## (335) TiN surface (Fm3̄m), unreconstructed, Ti-terminated (111) terraces, 2nd most stable step-edge termination (PBEsol, μ halfway between the elemental limits), lowest-coordinated atom Ti (CN = 3), +0.33 N per period vs. bulk-plus-terrace stoichiometry
RPBE on rescaled PBEsol geometries results
remark: not checked against measurements
surface energy (chemical potentials midway between the pure elements' limits): 2.81 J/m2

## unsupported 6-cation-layer ZrO₂ (001) slab cleaved from the tetragonal P42/nmc phase, bare slab, Miller indices for a 3.6 × 3.6 × 5.2 Å cell
r2SCAN on r2SCAN+rVV10 geometries results
remark: not checked against measurements; it may have no barrier to the lower form; only metastable
surface energy (mean of both faces): 1.39 J/m2
energy relative to the bulk monoclinic (P21/c) phase: 452.0 meV per cation
magnitude of the difference between its faces' vacuum levels: 0.00 eV

## (335) Pt surface (Fm3̄m), vicinal to (111), no surface reconstruction
LDA on rescaled PBEsol geometries results
remark: not checked against measurements
surface energy: 2.19 J/m2
expt.: Pt (Fm-3m): mean surface energy = 2.28 J/m² (polycrystal)

## unsupported 6-cation-layer HfO₂ (001) slab cleaved from the tetragonal P42/nmc phase, ε∥ = +3% (biaxial), both faces clean, (hkl) in the 3.6 × 3.6 × 5.2 Å setting
PBEsol on r2SCAN+rVV10 geometries results
remark: not checked against measurements; it may have no barrier to the lower form; only metastable
surface energy (mean of both faces, relative to the equally strained crystal): 1.17 J/m2
energy relative to the bulk monoclinic (P21/c) phase without strain: 569.2 meV per cation
magnitude of the difference between its faces' vacuum levels: 0.00 eV

## nonpolar o-phase (Pbcn) Hf₀.₅Zr₀.₅O₂ (010) film with 6 layers of metal ions and vacuum on both sides, cations ordered in alternating Hf and Zr planes, 1 H₂O added to each face of the 26 Å² surface cell, Miller indices for a 4.9 × 5.7 × 5.2 Å cell
LDA on r2SCAN+rVV10 geometries results
remark: the same calculation in r2SCAN+rVV10 missed its lab check; it may have no barrier to the lower form; only metastable
surface energy (mean of both faces, relative to the crystal and free H2O at 0 K): 0.45 J/m2

## a free-standing (101) film of 6 cation layers cut from rutile (P42/mnm) GeO2, 2×1 cell, with 5 HF taken up on each face per 46 Å² cell
PBEsol on r2SCAN+rVV10 geometries results
remark: not checked against measurements
surface energy (mean of both faces, relative to the crystal and free HF at 0 K): -0.93 J/m2
energy relative to the bulk rutile (P42/mnm) phase and free HF at 0 K: -224.8 meV per cation
energy change from the bare film (per HF taken up, negative if favorable): -1.469 eV

## Co (Fm-3m), (775) surface, unreconstructed, vicinal to (111)
r2SCAN+rVV10 on rescaled PBEsol geometries results
remark: not checked against measurements
surface energy: 2.88 J/m2
expt.: Co (Fm-3m): mean surface energy = 2.282 J/m² (high temperature, near melting point)